Calculated properties

[r2SCAN ΔSCF on r2SCAN+rVV10 geometries] bare Ge(100), with buckled dimers (p(2×2)), surface Ge atom (bonded to H and 3 Ge; 0.4 Å below the adsorbate-free surface's top heavy atom) beside reacted trisilylamine (split into H8NSi3 (on Ge) and H (on Ge)), coverage 0.78 per nm² (remark: its lab check passed, but had no case like this; a 3p hole stands in for the 3d one; other products may be lower): Ge 3d5/2 binding energy (referenced to the vacuum level of the adsorbate-free surface, calibrated to one measured line) = 33.86 eV, binding energy offset of the germanium 3d5/2 photoemission peak from the substrate's own peak = 0.06 eV, Ge 3d5/2 core-level shift excluding final-state screening, relative to the same line of the substrate = -0.13 eV, relaxation contribution to the Ge 3d5/2 chemical shift with respect to the substrate peak = 0.19 eV
[r2SCAN ΔSCF on r2SCAN+rVV10 geometries] (OH + H)/Si₀.₅Ge₀.₅(100) (Si–OH and Ge–H on each dimer, alternate sides of the row), surface Ge atom (bonded to H and 3 Si; 1.6 Å below the surface's top heavy atom) (remark: one random arrangement of the alloy; a 3p hole stands in for the 3d one): Ge 3d5/2 core ionization energy (vacuum-level reference, calibrated using one measured peak) = 33.52 eV, binding energy offset of the germanium 3d5/2 photoemission peak from the substrate's own peak = 0.21 eV, Ge 3d5/2 core-level shift excluding final-state screening, relative to the same line of the substrate = -0.02 eV, relaxation contribution to the Ge 3d5/2 chemical shift with respect to the substrate peak = 0.23 eV